Calculated properties

Nb-Ru-Pt compound NbRuPt₂ [P4/mmm] / TM / E_f -0.54 eV/atom